Computed values

1. hydrolysis of the Si–O bond in the SiO2 cluster model Si(OH)3-OSi(OH)3 by H2O in aqueous solution, in neat water with 3 additional explicit waters, associative route: r2SCAN-D4/SMD//B3LYP-D4 (remark: this method missed its lab check) Gibbs energy of the reactant complex relative to the separated reactants (25 °C) -9.2 kJ/mol, Gibbs energy of the intermediate relative to the separated reactants (adduct, 25 °C) 66.1 kJ/mol, Gibbs energy of the product complex relative to the separated reactants (25 °C) 7.4 kJ/mol
2. orthorhombic iridium monosilicide [Pnma], (011) slab, outer planes as cut: Si2/Si2/Ir2/Ir2 at depths of 0.0/1.1/1.9/2.1 Å, axes: 5.6 × 3.3 × 6.3 Å: r2SCAN+rVV10//rev-vdW-DF2 (remark: not checked against measurements) surface energy (at mid-range chemical potentials) 2.73 J/m²
3. (Na, Al)-codoped w-ZnO with Na on 16.7% and Al on 16.7% of cation sites, stress-free, Zn32Na8Al8O48 SQS supercell, one configuration: LDA (remark: not checked against measurements) static permittivity perpendicular to c (at fixed strain) 8.81, static permittivity along c (at fixed strain) 9.37
4. aqueous [Fe(C3H5NO2S)(H2O)3]⁺, octahedral, sextet, ligand bound by 1 amine N, 1 carboxyl O and 1 thiol S; ligand, in any protonation state: L-cysteinate: B3LYP-D4/C-PCM with no outer waters (remark: a ligand is largely a radical, so the oxidation state is only formal) O-H bond length of the most positive H 0.972 Å, zero-point energy 429.0 kJ/mol, coordination number of Fe 6
5. cubic AlPd [P2_13], C_i: PBEsol + defect scattering theory (remark: not checked against measurements) residual resistivity in the dilute limit 37.8 μΩ cm per at.%
6. hexagonal ruthenium metal [P6_3/mmc], [0001] tensile test at a constant confining pressure of 8 GPa, other stresses relaxed, stress and strain measured from the hydrostatically compressed state: r2SCAN (remark: past the first instability in r2SCAN) volume change (at 10% tensile strain) 6.2 %, volume change (at 12.5% tensile strain) 7.9 %, volume change (at 15% tensile strain) 9.3 %, volume change (at 17.5% tensile strain) 10.7 %, volume change (at 20% tensile strain) 12.1 %, volume change (at 22.5% tensile strain) 13.4 %
7. Ta on Zr's site beside an adatom of H in free-standing monolayer 1T-ZrS2: r2SCAN+rVV10 (remark: such values missed their lab check) transition level above valence band (+2/+1) 0.89 eV, transition level below conduction band (+2/+1) 0.65 eV, transition level relative to the vacuum level (+2/+1) -5.91 eV, transition level above valence band (+1/0) 1.16 eV, transition level below conduction band (+1/0) 0.38 eV, transition level relative to the vacuum level (+1/0) -5.64 eV
8. BN [F-43m], interstitial Al, charge +3, no free-carrier scattering: HSE06 (partly with r2SCAN force constants) + T-matrix and Boltzmann transport (remark: the same calculation in r2SCAN missed its lab check on dopants that give free carriers; the defect's scattering is probably a little low) lattice thermal conductivity at 300 K (1e17 defects/cm³) 900 W/(m K), lattice thermal conductivity at 300 K (1e18 defects/cm³) 863 W/(m K), lattice thermal conductivity at 300 K (1e19 defects/cm³) 657 W/(m K), lattice thermal conductivity at 300 K (1e20 defects/cm³) 309 W/(m K), lattice thermal conductivity at 300 K (1e21 defects/cm³) 113 W/(m K)
9. SiO2 on Si0.5Ge0.5(001) strained to the silicon lattice, Si dangling bond (backed by two Si and one Ge, a centre of the Pb family) near the interface, 0.9 Å into the Si0.5Ge0.5 from interface 1, total charge 0, reaction: Si• + H2 → Si-H + H: LC-ωPBE (remark: one path at one site in one model; the released atom ends up bonded, not free; the same calculation in HSE06 missed its lab check) energy of the transition state relative to the neutral dangling bond alone and H2 in the gas 1.11 eV, reaction energy from separated reactants to separated products 0.95 eV
10. substitutional Zr on the Ru site in amorphous Ru50Ta50, average over sites: RPBE on r2SCAN geometries (remark: the same calculation in r2SCAN missed its lab check; a learned potential made the glass; some hops differ from the host atom's; only 2 sites gave a value; sites were chosen for an easy hop of the host's atom) activation energy of the vacancy hop relative to Ru's own (barrier difference less binding) -0.88 eV
11. a-Ga-Zn-O (cation ratio Ga:Zn = 1:1), Ga atom (neighbours O at 1.80, 1.82 and 1.83 Å; nearest metal Ga at 3.06 Å; 1.78 Å from the defect) at an O vacancy (charge +1; the missing O was bonded to 3 Ga; nearest metals Ga at 1.8 Å, Ga at 2.0 Å, Ga at 2.1 Å, Zn at 3.3 Å and Zn at 3.6 Å): LAK on r2SCAN geometries (remark: a learned potential made the glass; this form is never the stable one in HSE06) net s spin on the atom (in its PAW sphere) 0.009 electrons, net p spin on the atom (in its PAW sphere) 0.023 electrons, net d spin on the atom (in its PAW sphere) 0.013 electrons
12. a-In-Ga-O (cation ratio In:Ga = 1:1), O atom (bonded to 3 In and 1 Ga at 1.85 to 2.55 Å), pristine structure from quench run 1: LAK on r2SCAN geometries (remark: such values missed their lab check; a learned potential made the glass) quadrupole coupling C_Q of ¹⁷O 2.42 MHz
13. an isolated pair of neutral Cr and La atoms, lowest electronic state found, spin-unrestricted: scalar-relativistic r2SCAN expectation value of S² (1.3 Å apart) 0.75, expectation value of S² (1.4 Å apart) 0.75, expectation value of S² (1.5 Å apart) 0.75, expectation value of S² (1.6 Å apart) 0.76, expectation value of S² (1.8 Å apart) 3.82, expectation value of S² (2 Å apart) 4.08
14. free-standing puckered SnSe ML with Ge at one Sn site: rev-vdW-DF2 (remark: an unsure charge correction; such values missed their lab check) transition level above valence band (+2/0) -0.55 eV, transition level below conduction band (+2/0) 1.56 eV, transition level relative to the vacuum level (+2/0) -5.08 eV
15. reduced-density amorphous InGaZnO4 (ρ = 5.24 g cm⁻³), O atom (bonded to 1 In and 2 Ga; 3.46 Å from the defect) at an O vacancy (charge +2; the missing O was bonded to 2 In and 2 Zn; nearest metals In at 2.0 Å, Zn at 2.2 Å, Zn at 2.3 Å, Ga at 3.4 Å and Ga at 3.8 Å): r2SCAN (remark: not checked against measurements; a learned potential made the glass; includes a lasting rearrangement of the glass; without the cell's charged background, about 0.2 eV higher per unit of positive charge; with the core hole its sign may differ) initial-state O 1s binding-energy shift (relative to its element's mean in the defect-free film) 0.03 eV, initial-state O 1s binding-energy shift (relative to the same atom without the defect) 0.01 eV
16. substitutional hydrogen on an oxygen site, H_O, in amorphous indium gallium zinc oxide (In:Ga:Zn = 2:1:3), average over sites: r2SCAN + transition-state theory (remark: a learned potential made the glass; not checked against measurements; in r2SCAN it would probably ionise first at some sites) log10 of the lowest-barrier hop's rate per second (charge +1, from H on metal to a hydroxyl, at 100 °C) -2.3, log10 of the lowest-barrier hop's rate per second (charge +1, from H on metal to a hydroxyl, at 250 °C) 2.1, log10 of the lowest-barrier hop's rate per second (charge +1, from H on metal to a hydroxyl, at 400 °C) 4.5
17. an interstitial O2 molecule in amorphous In-Ga oxide (In:Ga = 1:2): HSE06 (relaxed in HSE06) (remark: a learned potential made the glass; not checked against measurements, and a related check on crystals missed) standard deviation over sites beside voids of the transition level (0/-2) 0.21 eV, standard deviation over sites beside voids of the transition level (0/-1) 0.34 eV, standard deviation over sites beside voids of the transition level (-1/-2) 0.18 eV
18. Ca (single atom) / free-standing pristine hexagonal SiO2 bilayer: RPBE on r2SCAN+rVV10 geometries (remark: the same calculation in r2SCAN+rVV10 missed its lab check) binding energy (at its deepest site, against the free atom, positive if bound) -0.53 eV, energy relative to the free atom (at the transition state for passing through) 2.27 eV
19. amorphous HfO2 with 6.7 OH per nm², F atom (bonded to C; one of 5 alike) of intact adsorbed hexafluoroacetylacetone (enol), coverage 0.84 per nm²: r2SCAN+rVV10 (remark: one small patch, and a learned potential made the glass; at best metastable, as a reacted form is lower; a bond of the surface opens) bond length F-C 1.35 Å, height above the adsorbate-free surface's top heavy atom -0.2 Å
20. gaseous PF2, name: phosphorus difluoride: ωB97M-V//ωB97X-D3(BJ) P 3p share of the orbital emptied by vertical ionization 82 %, F 2p share of the orbital emptied by vertical ionization 16 %, root-mean-square radius of the orbital emptied by vertical ionization 1.4 Å
21. a-In-Zn-O (cation ratio In:Zn = 1:2), O atom (bonded to 2 In and 2 Zn at 1.98 to 2.18 Å), pristine structure from quench run 2: r2SCAN (remark: such values missed their lab check; a learned potential made the glass) quadrupole coupling C_Q of ¹⁷O 3.08 MHz, field-gradient asymmetry η 0.82
22. monoclinic gallia, nearest-neighbor V_O–H_i pair, at the O site with 3 Ga neighbors (average distance 1.91 Å), spin moment 0 μB in the +3 charge state and 1 μB in the +2 charge state, with the +3 charge state in a metastable structure: HISS (remark: it has rearranged away from the named sites; one charge is never the lowest (negative U); the pair isn't bound at some charges; one vibration describes it poorly; the host also self-traps holes; from an extrapolated curve; such barriers missed their lab check, and real ones can be far lower) Marcus capture barrier (hole capture at charge +2) 0.12 eV
23. α-calcium difluoride, nearest-neighbor H_i–H_i pair, most stable geometry for each charge state: HSE06 (remark: the pair may not be bound; not checked against measurements) slope of the formation energy with tensile biaxial strain in the (001) plane (charge +2, Fermi level at the valence band top, minimum over orientations) -202 meV/%, slope of the formation energy with tensile biaxial strain in the (001) plane (charge +2, Fermi level at the valence band top, maximum over orientations) -107 meV/%, slope of the formation energy with tensile strain under uniaxial stress along [110] (charge +2, Fermi level at the valence band top, minimum over orientations) -128 meV/%, slope of the formation energy with tensile strain under uniaxial stress along [110] (charge +2, Fermi level at the valence band top, maximum over orientations) 23 meV/%
24. gas-phase dissociative electron attachment e⁻ + GaMe2(NH2) → GaMe2⁻ + NH2: CCSD(T)//ωB97X-D3(BJ) (remark: not checked against measurements) thermochemical threshold energy at 0 K 3.01 eV